At the rev-vdW-DF2 level, an ordered monolayer of the carboxylic acid C3H6O2 (R-COOH → RCOO* + H*, R = ethyl, H* on a surface anion) on bare GaN(101̄0) surface (packing density 4.06 molecules/nm², 2 per supercell) (remark: this kind of calculation missed its lab check) shows a SAM thickness (uncoated surface's top atom to molecules' top atom, H atoms excluded) of 4.2 Å.
At the rev-vdW-DF2 level, an ordered monolayer of the carboxylic acid C7H6O2 (R-COOH → RCOO* + ½ H2, R = phenyl) on clean Al(111) (packing density 3.63 molecules/nm², 1 per supercell) (remark: this kind of calculation missed its lab check) shows a SAM thickness (uncoated surface's top atom to molecules' top atom, H atoms excluded) of 7.0 Å.
At the rev-vdW-DF2 level, an ordered monolayer of the thiol C6H5F9S (R-SH → RS* + H*, R = 1H,1H,2H,2H-perfluorohexyl, H* on a surface anion) on pristine anatase TiO₂(101) (packing density 2.07 molecules/nm², 2 per supercell) (remark: this kind of calculation missed its lab check; protons moved, so the layer isn't quite the equation's product) shows a SAM thickness (uncoated surface's top atom to molecules' top atom, H atoms excluded) of 6.2 Å.
According to rev-vdW-DF2, an ordered monolayer of the phosphonic acid C12H24F3O3P (R-PO(OH)2 → RPO3H* + ½ H2, R = 12,12,12-trifluorododecyl) on bare TiN(100) surface (packing density 3.74 molecules/nm², 1 per supercell) (remark: this kind of calculation missed its lab check) has a SAM thickness (uncoated surface's top atom to molecules' top atom, H atoms excluded) of 14.3 Å.